Calculated properties

bare monoclinic HfO2(001), etch step Cl2(g) → Cl (on 1 Hf and 1 O) + Cl (on 2 Hf), with the surface's Hf-O formed, and Hf-O parted (Cl2 breaking its Cl-Cl bond), 1.06 nm² cell; rev-vdW-DF2//r2SCAN+rVV10 (remark: not checked against measurements; a barrierless path may exist; a higher saddle may lie on the way; the saddle covers only a later part of the step; the saddle covers only part of the step; the saddle may be that of another motion; the surface is metastable, as it has a lower form); reverse barrier 0.39 eV
amorphous SiO2 with 4.1 OH per nm², band of the scissor of CH2 bonded to C and N (mixed with the antisymmetric deformation of CH3 bonded to C; antisymmetric deformation of CH3 bonded to N; the lower in wavenumber of 2 such; one mode per cell) at the reacting site before the step O-H* + (O)2Hf(NEtMe)2* → (O)3Hf(NEtMe)* + HNEtMe (earlier: Hf(NEtMe)4 binds at O-H and loses NEtMe as HNEtMe, then the grafted group loses NEtMe as HNEtMe to another O-H), 1.5 nm² cell; r2SCAN+rVV10 (remark: such values missed their lab check in r2SCAN+rVV10; one small patch, and a learned potential made the glass); harmonic wavenumber 1465 cm-1; harmonic wavenumber with D in place of H 1055 cm-1